Calculated properties

## MgCd₂Te₃ in #156, under biaxial strain of +2% in the (0001) plane
GW (G0W0 from LDA) results
calculated band gap: 1.60 eV